PBE+D3(BJ) run on orthorhombic Mo2S3Te (#44) finished: harmonic average of the effective mass of holes over crystal directions = 2.598 mₑ
DFT (r2SCAN) run on tetragonal ZrSnSr2S2O4 (#87) (remark: doubtful) finished: harmonic average of the effective mass of holes over crystal directions = 1.408 mₑ
DFT (PBEsol) run on tetragonal PbZrSr2O6 (#83) finished: harmonic average of the effective mass of holes over crystal directions = 1.152 mₑ
DFT (r2SCAN) run on rhombohedral YGaO3 (#167), on the lattice of GaInO3 finished: harmonic average of the effective mass of holes over crystal directions = 1.633 mₑ
DFT (r2SCAN) run on tetragonal ZnBa3P2S (#123) finished: harmonic average of the effective mass of holes over crystal directions = 0.389 mₑ
DFT (LDA) run on monoclinic ZrHfBr4Cl4 (#3) (remark: doubtful) finished: harmonic average of the effective mass of holes over crystal directions = 1.526 mₑ
SCAN run on monoclinic NbTaLi2O6 (#5) (remark: doubtful) finished: harmonic average of the effective mass of holes over crystal directions = 1.458 mₑ
DFT (PBE) run on rhombohedral GaScMg3O6 (#160), +1.5% shear strain between [1-100] and [0001] finished: harmonic average of the effective mass of holes over crystal directions = 1.248 mₑ
DFT (PBE) run on YLuTa2O8 (P2) finished: harmonic average of the effective mass of holes over crystal directions = 1.905 mₑ
PBE+D3 run on trigonal Zn3HgSe4 (#156) (remark: doubtful: the gap is so narrow that the bands may be inverted) finished: harmonic average of the effective mass of holes over crystal directions = 0.140 mₑ
RPBE run on cubic TiO2 (titanium dioxide) (#227) (remark: doubtful) finished: harmonic average of the effective mass of holes over crystal directions = 1.374 mₑ [observed: TiO2 (anatase, I41/amd): hole mass 0.8 m_e]
DFT (LDA) run on Ga2TeSe (P3m1) (remark: doubtful: the gap is so narrow that the bands may be inverted) finished: harmonic average of the effective mass of holes over crystal directions = 0.136 mₑ
DFT (LDA) run on triclinic GaAl5As4Sb2 (#1), +1% biaxial strain in the (100) plane (remark: doubtful) finished: harmonic average of the effective mass of holes over crystal directions = 0.147 mₑ
DFT (LDA) run on rhombohedral LiAsO3 (lithium metaarsenate) (#167) (remark: doubtful) finished: harmonic average of the effective mass of holes over crystal directions = 1.286 mₑ
AM05 run on tetragonal Ti2PbSrO6 (#121) (remark: doubtful) finished: harmonic average of the effective mass of holes over crystal directions = 1.046 mₑ
optB88-vdW run on orthorhombic ZrHf3O8 (#65), at 10 GPa (remark: doubtful) finished: harmonic average of the effective mass of holes over crystal directions = 0.730 mₑ